formula  space group  system  theory  remark  result
Y₅Ru₂O₁₂  C2/m  -  PBEsol  -  largest spin moment on one atom 1.421 μB
MgCd2Zn3Te6  Pm  Cl substituting for Te (site 3 of 6), 1 in 12  HSE06  -  calculated widest gap near the Fermi level 1.534 eV; calculated gap between filled and empty levels 0.000 eV
GaAl₃P₂As₂  R3m  neutral vacancy on the Ga sublattice, 32-atom supercell, referenced to the pure elements  LDA  doubtful: it includes the strain energy of another functional's geometry  formation energy 4.42 eV
Si3GeSn2  P3m1  Pb substituting for Si (site 5 of 6), 1 in 18  LDA  doubtful: it includes the strain energy of another functional's geometry  substitution energy 0.72 eV
CsInBr₃  R-3  Ge at the In position (site 1 of 2), substitution level 1/6  r2SCAN  -  substitution energy 1.52 eV
BeHg₃Te₄  I-42m  (100)-oriented surface, 12.6 Å thick film  r2SCAN  doubtful: the cells may differ in a second way, such as a distortion that only some of them made, so their differences needn't come from the stated change  surface energy 0.44 J/m2
Rb₂NiCl₅  I4mm  (100)-oriented surface, 17.6 Å thick film  LDA  -  largest spin moment on one atom 0.639 μB
Pd2AuSn4  R-3m  -  optB88-vdW  -  density of states within about 0.2 eV of the Fermi level 0.348 states/eV per atom
LaRhSiN  P4/nmm  -  PBEsol+DMFT  -  calculated band gap 0.00 eV
rock-salt CaO  Fm-3m  Si substituting for O, 1 in 16  r2SCAN+D3(BJ)-ATM  -  substitution energy 11.30 eV
Sc₄ZrCu  P4/mmm  -  MGGAC  -  density of states within about 0.4 eV of the Fermi level 1.065 states/eV per atom
AlInCu  Ima2  -  PBEsol  -  calculated band gap 0.00 eV
Ba₅As₂P  Ama2  -  PBEsol  -  density of states within about 0.4 eV of the Fermi level 0.428 states/eV per atom
Hf₂MoRu  P4/mmm  (110)-oriented surface, 4.6 Å thick film  r2SCAN+SOC  -  work function 3.93 eV
Pt₄Ag  I4/m  -  r2SCAN  -  formation energy 0.02 eV/atom
ordered Sn₀.₅Si₀.₅O₂  Cmmm  (010)-oriented surface, 9.7 Å thick film  rigid-ion Morse (force field)  -  surface energy 2.02 J/m2
Na3NbSe4  I-43m  (001) surface, 7.4 Å film  AM05  doubtful: it includes the strain energy of another functional's geometry  surface energy 0.17 J/m2
Ti₂Te₃  R-3  neutral vacancy on the Ti sublattice (8-fold site), supercell size: 30 atoms, chemical potential limit: Te-rich  HSE06  doubtful: it includes the strain energy of another functional's geometry  formation energy -1.06 eV
WPt₅  Cmmm  -  PET-MAD-S 1.6 (machine-learned potential)  -  volume 15.3 Å³/atom
Mn₂SCl₂  C2/m  neutral vacancy on the S sublattice, 30-atom supercell, referenced to the pure elements  r2SCAN  doubtful: it includes the strain energy of another functional's geometry  formation energy 4.13 eV
Cs2PtH4  P42/mnm  (100) surface, 15.2 Å film  PET-OMAD-S+D3(BJ) (machine-learned potential)  -  surface energy 0.33 J/m2
ordered PtS₀.₅Se₁.₅  Pm  -  PET-MAD-S 1.6 (machine-learned potential)  doubtful: it includes the strain energy of another functional's geometry  formation energy -0.45 eV/atom
Pd₁₃Cu₃  Amm2  Ni at the Pd position (site 3 of 7), substitution level 1/26  PET-OMat-S (machine-learned potential)  -  substitution energy 0.10 eV
KLiO  Cmce  (010)-oriented surface, 9.5 Å thick film  PBEsol  -  calculated band gap 1.79 eV
NiAs-type PtSn  P6₃/mmc  -  rev-vdW-DF2  -  density of states within about 0.4 eV of the Fermi level 0.365 states/eV per atom
LiCaGaF₆  P312  (11-20)-oriented surface, 10.2 Å thick film  HSE06  -  surface energy 0.64 J/m2
LaPtGa₃  Fmm2  -  r2SCAN  -  density of states within about 0.4 eV of the Fermi level 0.431 states/eV per atom
Zr₅Pb₃Se  P6₃/mcm  Te at the Se position, substitution level 1/4  PET-OMat-S (machine-learned potential)  -  substitution energy 1.60 eV
Nb₆Mo₅Cu  Immm  (001)-oriented surface, 6.7 Å thick film  HSE06  -  density of states within about 0.2 eV of the Fermi level 0.807 states/eV per atom
Ni₃Cu₂  R-3m  (10-11)-oriented surface, 4.3 Å thick film  r2SCAN  -  net magnetic moment 0.47 μB/atom
Mg₂ScNbO₆  R3  Hf at the Nb position, substitution level 1/4  vdW-DF-C09  -  net spin moment of the cell 1 μB; largest spin moment on one atom 0.149 μB
TiMo₂Se₆  P3m1  As at the Se position (site 6 of 6), substitution level 1/24  mBEEF  doubtful: it includes the strain energy of another functional's geometry  substitution energy 1.47 eV